First-principles data

Calculations on a wurtzite-type AlN(0001) capacitor with N-terminated NbN(111) electrodes at zero bias (MFM stack with abrupt interfaces, single-domain FE of 8 cation layers, rock-salt-phase NbN strained to the FE lattice) with LDA on r2SCAN+rVV10 geometries (remark: the same calculation in HSE06 missed its lab check; an electrode reconstructed) yield an electron barrier (interface that the polarization points away from) of 3.75 eV, an electron barrier (interface that the polarization points toward) of 2.92 eV, a hole barrier (interface that the polarization points away from) of 0.54 eV and a hole barrier (interface that the polarization points toward) of 1.37 eV.

With ωB97M-V//ωB97X-D3(BJ), we obtain for gaseous PMe(SMe) (name: (methanethiolato)(methyl)phosphorus) (remark: not checked against measurements) an adiabatic ionization energy of 7.02 eV.

With PBE0-D3(BJ)/SMD//B3LYP-D4 with no outer waters, we obtain for the aqueous conversion of [Sb(C2H3O2)(OH)2(H2O)] (seesaw, singlet, ligand bound by 1 carboxyl O) to [Sb(C2H4O2)(OH)3] (seesaw, singlet, ligand bound by 1 carboxyl O, protonated at carboxyl O) (balanced by liquid water; ligand, in any protonation state: acetate) (remark: not checked against measurements) a standard Gibbs energy change at 25 °C of 2.2 kJ/mol.

With r2SCAN-D4//ωB97X-D3(BJ), we obtain for the gas-phase dissociation LaH(NHMe)2 → La(NHMe)2 + H (remark: not checked against measurements) a bond dissociation energy at 0 K of 2.82 eV.

Calculations on CH3CH2CH2CH3* on Ir(111) with r2SCAN+rVV10//rev-vdW-DF2 (remark: the same calculation in rev-vdW-DF2 missed its lab check on binding energies) yield a harmonic free energy of adsorption at 10 Pa (200 °C) of 0.42 eV, a harmonic free energy of adsorption at 10 Pa (300 °C) of 0.65 eV and a harmonic free energy of adsorption at 10 Pa (400 °C) of 0.88 eV.

Calculations on W-site Na in amorphous WN (averaged over sites) with r²SCAN (remark: a learned potential made the glass) yield a Bader charge of Na of 0.82 e, a Bader volume of Na of 6.6 Å³, a magnetic moment of Na of 0.0 μB and a distance from Na to its nearest atom of 2.19 Å.

With rev-vdW-DF2, we obtain for the conversion of adsorbed WOCl4 and adsorbed SiCl3 into adsorbed WOCl3 and adsorbed SiCl4 on Si-terminated tetragonal WSi2(112) (remark: this method puts whole depositions too far uphill; the surface itself rearranges) a reaction energy (each species adsorbed separately) of 0.33 eV.

Calculations on O vacancy with added N near the amorphous Al2O3/amorphous InGaZnO4 interface (depth in a-Al2O3 = 1.4 Å, relative to interface 2) with HISS (remark: one site in one model; the glass itself may hold the carrier; the same calculation in HSE06 missed its lab check) yield a transition level above valence band of amorphous InGaZnO4 (0/-1) of 2.90 eV.